Calculated properties

| formula | space group | case | method | remark | result |
|---|---|---|---|---|---|
| second intermediate in the aqueous cleavage of the Zr-O bond of Zr(OSiH3)2(OH)-OSiH3 (a cluster model of a silicate of Zr) by HF | - | 3 further explicit waters, etchant at 1 mol/L, a path on which the metal first binds the new group; at this point: with the bond whole and a new group other than water on the metal | ωB97M-V/SMD//B3LYP-D4 | - | Zr(central)–O(leaving) Wiberg index 0.27; intrinsic atomic orbital (IAO) charge on the Zr center 1.73 e; IAO charge on the leaving O -0.85 e; Wiberg bond index of the newly formed Zr–F bond 0.56 |
| Mn at the Σ13 (510)[001] STGB in bcc Mo | - | areal solute density 1/0.76 nm⁻² | r2SCAN meta-GGA | only its sign was checked against measurements | change in ideal work of separation per segregant atom, Rice-Wang thermodynamic model, segregant remaining at its as-fractured site (negative if embrittling) -0.78 eV; ΔW_sep (solute at its as-cleaved surface site) -0.16 J m⁻² |
| hydroxylated monoclinic HfO₂(-111) surface (2.3 terminal OH/nm², 2.3 bridging OH/nm²) | - | C atom (bonded to 3 H and C; one of 2 alike) of intact adsorbed iPrOH, θ = 0.76 nm⁻² | PBEsol ΔSCF on r²SCAN+rVV10 geometries | not checked against measurements | core-level C 1s binding-energy shift relative to C bonded to 3 H and C in gaseous iPrOH, a mean over 2 such atoms -0.51 eV |
| bare Ru(0001) | - | band of the antisymmetric W-F stretch of F bonded to Ru and W (the lower in wavenumber of 2 such; one mode per cell) at the reacting site after the step WF6 → WF5* + F*, 1.0 nm² cell | rev-vdW-DF2 | not checked against measurements; the product may have lower forms | infrared intensity per cell for polarization perpendicular to the surface 0.1 km/mol |
| Zr impurity at the Sigma 3 (112) symmetric tilt boundary about [1-10] in bcc W | - | areal solute density 1/0.74 nm⁻² | DFT (PBEsol) | only its sign in r2SCAN was checked against measurements | Rice-Wang change in cleavage work per impurity atom (negative when embrittling), impurity at its minimum-energy site on either cleaved surface -1.40 eV |
| transition state of the gas-phase ligand exchange SiF4 + Si(CH3)3(N(CH3)2) → SiF3N(CH3)2 + SiF(CH3)3 | - | singlet-state reaction | ωB97X-D3(BJ) | - | Si-F distance (forming bond) 1.84 Å; Si–F Mayer bond order (forming bond) 0.60 |
| H-passivated Ge(100)-2×1 surface made up of H–Ge–Ge–H dimers | - | band of the symmetric N-C stretch of CH3 bonded to N (3 modes per cell) at the reacting site after the step Ge-H* + Hf(NMe2)4 → Ge-Hf(NMe2)3* + HNMe2, A_cell = 1.3 nm² | r²SCAN+rVV10 | the product may have lower forms | intensity-weighted ⟨ν̃_harm⟩ 958 cm⁻¹; ω_harm (D in place of H) 830 cm⁻¹ |
| monoclinic O₂Zr | - | pair made of a Mg dopant on a Zr site and a Cl dopant on an O site, charge -2, spin 1/2, on the O site with 3 Zr at a mean 2.09 Å, about C1 symmetry, nucleus: Zr with 6 O at 2.12 to 2.29 Å and 1 Cl at 2.48 Å, with the most spin | DD-PBE0 on HSE06 geometries | not checked against measurements | ⁹¹Zr nuclear quadrupole coupling constant (NQCC) -17.1 MHz |
| a-SiC:H (42 at.% H, Si<sub>40</sub>C<sub>44</sub>H<sub>60</sub>) | - | reaction Si-C + HCl → Si-Cl + H-C of one molecule with one Si-C bond, bond length 1.89 Å, site chosen for a low product, attacked atom Si (4 C), leaving atom C (1 H, 3 Si, at 84°, 113° and 116° to the bond) | transition-state theory on r²SCAN+rVV10 | not checked against measurements; the glass is a bond-switching model; may be several orders of magnitude too high; no tunnelling or back reaction | log10 rate coefficient (s⁻¹, molecule already at the bond, 25 °C) -11.0; base-10 logarithm of the per-bond reaction rate in s⁻¹ under equilibrium with the gas phase (p = 1 bar, T = 25 °C) -19.8 |
| wurtzite AlN | - | pair made of a N vacancy and a Ge dopant on an Al site, charge -2, atom: Ge with 3 N at 2.34 to 2.86 Å and 4 Al at 2.36 to 2.89 Å, part of the defect | PBEsol ΔSCF on r²SCAN geometries | such values missed their lab check | Ge 2p core-level binding energy shift relative to substitutional Ge on the Al site in charge state +1 -4.26 eV |
| zinc-blende GaP | F-43m | pair made of a Si dopant on a Ga site and a N dopant on a P site, charge state -1, Cs symmetry | RPBE at r²SCAN's lattice | - | N-Si bond distance at the defect in the 64-site cell with one k-point 1.743 Å |
| rutile GeO₂ | - | S interstitial migration, path: the lowest for long-range travel along one line, charge +2 | HSE06 hybrid DFT | a rival form or path lies close; not checked against measurements | ΔP_min, lowest principal value of the transition-state elastic dipole tensor less the orientational average of the ground-state one (P > 0 for expansion) -20.7 eV; ΔP2 (ΔP1 ≤ ΔP2 ≤ ΔP3), principal values of the saddle-point elastic dipole minus the orientation-averaged ground-state dipole, positive = expansive -5.8 eV; highest principal value of the activation elastic dipole tensor (saddle point minus orientation-averaged ground state, positive for expansion) 20.3 eV |